Computed values

DFT-r2SCAN gives ScTiCu2 (Fm-3m) a formation energy from the elements of -0.1 eV per atom.
DFT-HSE06 gives tetragonal MgRbIBr$_2$ (P4/mbm) a calculated band-gap energy of 3.6 eV.
DFT-r2SCAN gives Co2Cr3MoS8 (R-3m) a volume per atom of 18 Å^3/atom.
r²SCAN+rVV10 predicts that TeI2 (P-3m1) has a formation energy from the elements of -0.1 eV per atom.
r²SCAN+U gives rhombohedral magnesium nickel oxide (Mg$_3$Ni$_4$O$_8$) (R$\bar{3}$m) a volume per atom of 10 Å^3/atom.
DFT-r2SCAN predicts that hexagonal Gd-Co-Al compound Gd$_2$CoAl$_3$ (P6$_3$/mmc) has a highest magnetic moment on any atom of 7.32 μB, a magnetisation μ$_{0M}$ of 1.44 T, an abs(P(E$_F$)) of 18 % and an energy of the lowest non-ferromagnetic order relative to the ferromagnetic state of -28 meV per magnetic atom.
r²SCAN+D4 gives monoclinic mercuric selenide (C2/c) a theoretical density of 8.40 g cm⁻³ and a formation energy ΔE$_{cp}$ relative to the most competing phases of 38 meV/atom. Measurements on HgSe (sphalerite, F-43m) find a density of 8.25 g/cm³.
G0W0 from r²SCAN gives orthorhombic SiO$_5$S (I2$_1$2$_1$2$_1$) a lowest direct QP gap from one-shot GW starting from r2SCAN of 9.88 eV and a lowest direct bandgap relative to the fundamental bandgap (one-shot GW from r2SCAN) of 0.08 eV.
r²SCAN+rVV10 predicts that rhombohedral zinc indium sulfide (Zn$_2$In$_2$S$_5$) (R3m) has a magnetic moment per atom of 0.0 μB/atom.
r²SCAN+U predicts that monoclinic sodium chromium titanium oxide (Na$_3$Cr$_2$Ti$_3$O$_{10}$) (P2/m) has a magnetic moment per atom of 0.0 μB/atom.
DFT-PBE gives cubic potassium tin oxide (K$_2$Sn$_2$O$_3$) (I2$_1$3) a theoretical density of 3.91 g cm⁻³, a formation energy ΔE$_{cp}$ relative to the most competing phases of -58 meV/atom and a cohesive energy (E$_{coh}$) of 3.93 eV per atom. Experimentally, K2Sn2O3 (rhombohedral, R-3m) has a density of 3.98 g/cm³.
DFT-HSE06 gives orthorhombic TmAsS (Pnma) (remark: 4f levels left out) a calculated band-gap energy of 0.0 eV.
DFT-r2SCAN predicts that cubic Ti-Ir-Cu compound Ti$_6$IrCu (Pm$\bar{3}$) has a highest magnetic moment on any atom of 0.34 μB, a magnetisation μ$_{0M}$ of 0.00 T, an abs(P(E$_F$)) of 0.0 % and an energy of the lowest non-ferromagnetic order relative to the ferromagnetic state of -6 meV per magnetic atom.
r²SCAN+U+rVV10 gives hexagonal manganese tungsten oxide (Mn$_2$WO$_6$) (P6$_3$22) a formation energy from the elements of -2.0 eV per atom.
r²SCAN+rVV10 gives monoclinic TlP$_6$I (C2) a volume per atom of 26 Å^3/atom.
r²SCAN+U predicts that monoclinic bismuth iron chromium oxide (C2/m) has a theoretical density of 7.48 g cm⁻³.